With LC-ωPBE-D3(BJ)/SMD//B3LYP-D4, we obtain for the aqueous GeH2(OH)-SeGeH3 + HCl reaction (Ge–Se cleavage, GeSe cluster model) (3 extra explicit H2O, [preassociated etchant] = 1 M, associative mechanism) (remark: this method missed its lab check) a Gibbs free energy barrier at 25 °C (largest rise from the reactants or any preceding minimum) of 56.1 kJ/mol and a lg(k/s⁻¹) per bond from Eyring theory at 25 °C and c(preassociated etchant) = 1 mol/L of 3.0.
With finite-field PBEsol, we obtain for those unreacted O-H bonds that were held in place (7 per cell) around the step O-H* + SiMe3(NMe2) → O-SiMe3* + HNMe2 on β-Si3N4(0001) with 6.0 OH/nm² and 6.0 NH/nm² (computational cell 1.5 nm² in area) (remark: not checked against measurements; each bond is taken as a local mode) a total integrated IR intensity of their stretching bands before the step (out-of-plane polarization) of 121 km/mol.
With r²SCAN+rVV10, we obtain for an O atom (in C10H14InO4; bonded to C and In; one of 4 alike) of the adsorbed product of the step O-H* + In(acac)3 → O-In(acac)2* + Hacac on hydroxyl-covered wurtzite-type ZnO(0001) bearing 5.6 bridge-bonded OH groups per square nanometer (θ = 0.92 nm⁻²) (remark: the slab has an unscreened polarization field; the product may have lower forms) an O–C bond length of 1.27 angstrom, an O–In bond length of 2.16 angstrom and a vertical position with respect to the top non-H surface atom prior to adsorption of 3.4 angstrom.
Calculations on the reaction [Ba(NH3)(H2O)8]²⁺ ⇌ [Ba(NH3)(OH)(H2O)6]⁺ + H2O + H⁺ in aqueous solution with ωB97M-V/C-PCM//B3LYP-D4 with no outer waters and a literature proton hydration energy (remark: the same calculation in ωB97M-V/SMD missed its lab check) yield an acidity constant pK_a at 25 °C of 15.5.
Calculations on interstitial H in amorphous In-Y oxide (In:Y = 5:1) (charge -1, as a hydroxyl whose O is bonded to In at 2.14 Å, In at 2.28 Å, Y at 2.32 Å, with the next O 2.67 Å from H) with DFT-r2SCAN (remark: a learned potential made the glass; this method's wavenumbers just missed their lab check) yield an ω(O-H), harmonic stretch of 3051 cm^-1, a r(O–H) of 0.994 angstrom and a net atomic charge of H from Bader analysis of 0.47 e.
Calculations on the band of the Si-H stretch of SiH bonded to three Si (the higher in wavenumber of 2 such; one mode per cell) at the reacting site after the step Si-H* + Hf(NEt2)4 → Si-Hf(NEt2)3* + HNEt2 on H-saturated Si(100)-2×1 (two H per dimer, one on each Si) (computational cell 1.2 nm² in area) with r²SCAN+rVV10 (remark: not checked against measurements; the product may have lower forms) yield a surface-normal component of the infrared intensity per cell of 12 km/mol.
With rev-vdW-DF2, we obtain for H loss from Si3H8* to form SiH3SiH2SiH2* and H* on the Si-terminated (111) facet of C54-type TiSi2 already bearing 5.9 I adatoms per nm² (slab area 1.36 × 10⁻¹⁴ cm² per cell) (remark: the layer has a lower arrangement that the search missed; the layer rearranges into a higher form than its reference, and a lower one may exist) a d(Si–H) at the transition state for the bond being cleaved of 2.01 angstrom, a transition-state imaginary-mode wavenumber with immobile slab atoms, sign dropped of 6 cm^-1, a net charge on the adsorbate at the saddle point (Bader partitioning) of -0.43 e and a zero-point energy correction to the forward activation energy of -0.05 eV.
With PBEsol on rescaled r²SCAN geometries, we obtain for He in an interstitial position in pentatitanium trisilicide (space group P63/mcm, No. 193) (helium pressure of 1 bar, provided no compound is formed) (remark: not checked against measurements) a log10 of the helium solubility (atoms per host atom) at 100 °C of -35.5, a log10 of the helium solubility (atoms per host atom) at 400 °C of -22.8 and a log10 of the helium solubility (atoms per host atom) at 800 °C of -16.8.
With RPBE//rev-vdW-DF2, we obtain for H adatom on Ir(111) precovered with 4.8 I atoms per nm² (slab area 1.03 × 10⁻¹⁴ cm² per cell) (remark: the same calculation in rev-vdW-DF2 missed its lab check on clean surfaces) a reaction energy of formation from gaseous H2 of -0.31 eV and a change in adsorption energy relative to the clean surface (positive = weaker binding) of 0.06 eV.
Calculations on an In atom (bonded to 6 O; 3.97 Å from the defect) at an O vacancy (charge 0; the missing O was bonded to 2 In and 1 Ga; nearest metals In at 1.9 Å, In at 2.1 Å, Ga at 2.1 Å, In at 3.4 Å and In at 3.5 Å) in a-InGaO (In:Ga = 3:1) with LAK on r²SCAN geometries (remark: such values missed their lab check, which had only other elements; a learned potential made the glass; it may ionize in a larger cell) yield a C_Q (e²qQ/h) of ¹¹⁵In of 147 MHz.
With TASK, we obtain for H-decorated O vacancy near the interface of amorphous Al2O3 on amorphous InGaZnO4 (0.4 angstroms inside the Al2O3 (amorphous) from interface 2) (remark: one site in one model; shallow levels aren't counted; the passivant doesn't stay bonded at the defect; the defect moves or rebonds away from this site; its depth differs with its charge) a stable charge state q for any E_F in the a-InGaZnO4 gap of 3 e.
Calculations on La on Hf's site next to Ta on Hf's site in HfO2 (space group Pca21) (charge -3, spin 1/2, about C1 symmetry, nucleus: La with 8 O at 2.23 to 2.57 Å, part of the defect, 3.59 Å from the atom with the most spin) with DFT-HSE06 (remark: hardly checked against measurements for such a metal; the electron may be partly the host's own; the isotropic part lacks core polarization) yield a ¹³⁹La isotropic hyperfine coupling constant of 0.67 MHz and a ¹³⁹La dipolar hyperfine term A_dip (A∥ = A_iso + 2A_dip) of 0.56 MHz.
Calculations on an O atom (neighbours Ga at 1.85 Å (which has 4 O), Ga at 1.93 Å (5 O), Ga at 1.93 Å (5 O); 3.09 Å from the defect) at an O vacancy (charge 0; the missing O was bonded to 3 Ga; nearest metals Ga at 1.6 Å, Ga at 1.7 Å, Ga at 2.3 Å, Ga at 2.9 Å and Ga at 3.1 Å) in amorphous In-Ga oxide (In:Ga = 1:2) with LAK ΔSCF on r²SCAN geometries (remark: not checked against measurements; a learned potential made the glass) yield an oxygen 1s core-level binding energy minus its mean value in the film without defects of 0.19 eV.
With DFT-r2SCAN, we obtain for an O atom (bonded to 2 In and 1 Ga at 1.90 to 2.30 Å) in a-InGaO (In:Ga = 2:1) (defect-free, melt-quenched sample 7) (remark: such values missed their lab check; a learned potential made the glass; the sign means little, as η is near 1) a ¹⁷O NMR quadrupolar coupling parameter C_Q of -3.39 MHz and an electric field gradient asymmetry parameter of 0.91.
Calculations on Mg on Si's site next to P on Si's site in 4H-SiC (space group P63mc) (4H polytype, charge +1, spin 1, on the quasi-cubic site of Si and the quasi-cubic site of Si, about C1 symmetry, nucleus: Si with 4 C at 1.85 to 1.88 Å, 1.85 Å from the atom with the most spin) with DFT-HSE06 yield a spin density integrated over the atom's Voronoi cell of 0.001 electrons, an atomic s spin population ρ_s (PAW sphere) of -0.004 electrons, a local p-channel spin population (PAW-sphere projection) of -0.005 electrons and a d-orbital spin population in the atom's PAW sphere of 0.009 electrons.
Calculations on Ga-site Be in β-gallium(III) oxide (space group C2/m, No. 12) (charge 0, spin 1/2, on the Ga site with 4 O at a mean 1.84 Å, about Cs symmetry, nucleus: Ga with 4 O at 1.83 to 1.87 Å, 3.36 Å from the atom with the most spin, mean of 2 alike) with r²SCAN on HSE06 geometries yield a ⁶⁹Ga quadrupolar coupling constant C_Q of 21.5 MHz and a spin density integrated over the atom's Voronoi cell of 0.000 electrons.